Simulation summary

- MgGaAlS3Se [Cc, no. 9]: r²SCAN0 computed band gap 3.37 eV
- V5W4 [P-3m1, no. 164]: OFR2 computed band gap 0.00 eV